First-principles data

GGA-PBE predicts that ordered In0.6Al0.4As (Imm2, No. 44) (remark: doubtful: the gap is so narrow that the bands may be inverted) has a hole effective mass (harmonic mean over directions) of 0.357 m_e.
LAK predicts that Y2O2Te (I4/mmm) has a computed E_g of 1.45 eV.
GGA-PBEsol predicts that a sheet of W2Te3S (remark: doubtful) has an electron affinity of 4.04 eV.
SevenNet-0 (machine-learned potential) gives neutral antisite Ti on the Pd sublattice in L12 TiPd3 (Pm-3m, No. 221) (32-atom cell, Ti-rich) a defect formation energy of -0.87 eV.
PET-OMAD-S (machine-learned potential) predicts that ordered NaCl0.5Br0.5 (R-3m, No. 166) has a formation energy of -1.74 eV/atom.
GGA-PBE predicts that O substituting for N (site 2 of 4) in TaNbN2 (Pmm2) (1 in 12) has a density of states within about 0.4 eV of the Fermi energy of 0.104 states/eV per atom.
GGA-PBE predicts that alpha-Ti (P6_3/mmc, No. 194) has a density of states within about 0.4 eV of the Fermi energy of 1.257 states/eV per atom.
GGA-PBE predicts that BaSrZrRuO6 (Cm, No. 8) has a density of states within about 0.4 eV of the Fermi energy of 0.208 states/eV per atom, a spin polarisation near the Fermi level of -45.11 %, a maximum site-projected spin moment of 1.406 Bohr magnetons and an enthalpy of mixing ΔH_mix from the C2/m end members Ba2ZrRuO6 and Sr2ZrRuO6 of 5.668 meV per atom.